Simulation summary

At the r2SCAN meta-GGA level, Ti2Pb3O5F4 (I4/mmm, no. 139) shows a computed smallest direct gap of 2.590 eV. At the DFT (PBEsol) level, NiAs-type MgTe (P63/mmc) (+3% biaxial strain in the (0001) plane) shows a hole mass (harmonic mean over directions) of 0.248 m_e, an energy relative to the unstrained cell of 13.89 meV/atom and a mean in-plane stress, positive in tension of 2.773 GPa. According to DFT-LDA, NbI5 (P-1, no. 2) (P = 4 GPa) (remark: doubtful) has a mean electron mass of 1.31 m_e. At the r2SCAN meta-GGA level, Zn4SeSTe2 (I-4, no. 82) shows a density of 5.292 g/cm³, a mean distance to the nearest neighbour of 2.444 Å, a lattice constant a of 5.822 Å, a lattice constant c of 11.62 Å and a mean distance from the Zn site to its 4 nearest neighbours of 2.524 Å. According to HSE06 hybrid DFT, Al2Co6Ni3Ir (P3m1, no. 156) (cell parameters taken from IrNi3Ag6Al2) has a computed band gap of 0.00 eV. At the DFT-LDA level, Al4P3As (R3m, no. 160) shows a mean electron mass of 0.31 m_e. At the HSE06 hybrid DFT level, InRuO4 (P21/c, no. 14) (-1.5% (001) biaxial strain) shows a largest spin moment on one atom of 2.134 μB. At the PET-OMat-S (machine-learned potential) level, AlLaSe2 (Cm, no. 8) shows an elastic Debye temperature of 278.3 K.